YBi3As4O16 in P-4; r²SCAN; density 7.09 g/cm³; energy above competing phases 4 meV/atom; cohesive energy 4.55 eV/atom
CaSrSi in Pnma; r²SCAN; net magnetic moment 0.00 μB per atom
ZnPb4F10 in I4/mmm; r²SCAN; density 7.94 g/cm³; energy above competing phases 21 meV/atom; cohesive energy 3.98 eV/atom
InNi4Y in F-43m; r²SCAN; density 8.53 g/cm³; energy above competing phases -23 meV/atom; cohesive energy 4.55 eV/atom; states at Fermi level 0.68 per eV per atom
Nb-doped WS2 (10^20 cm⁻³) grown at 1100 °C with an anion share of 0.9; VASP (PBEsol with hybrid band edges); log10 of the holes per cm³ 18.94; log10 of the solubility per cm³ 20.57; supersaturation -0.533 eV
SiPS in Pnna; HSE06+D3; net magnetic moment 0.00 μB per atom
PbSiO4 in I41/amd; r²SCAN; volume 11.6 Å³ per atom
GaCdI3 in P-31m; r2SCAN+rVV10; volume 43.9 Å³ per atom
ilmenite-type ZnGeO3; r²SCAN; density 6.26 g/cm³; energy above competing phases 16 meV/atom; cohesive energy 4.53 eV/atom
Be-doped AlN; HSE06 with charge correction, and PBE+U band edges corrected to HSE06; level above the valence edge 1.002 eV
Na-doped Cu2O (10^15 cm⁻³) grown at 1100 °C with an anion share of 0.4; VASP (PBEsol with hybrid band edges); acceptor level 0.145 eV
Ba2P7I in P2_1/m; an optimally tuned hybrid with spin-orbit coupling; calculated band gap 2.57 eV